Calculated properties

Sr3Ni2Cu2As4 (P-3m1) | r²SCAN | shortest Ni–As bond length: 2.26 Å | shortest Cu–As bond length: 2.38 Å | shortest Sr–As bond length: 3.12 Å
KLiPtBr6 (P312) | r2SCAN+rVV10 | shortest Pt–Br bond length: 2.48 Å | shortest Li–Br bond length: 2.66 Å | shortest K–Br bond length: 3.22 Å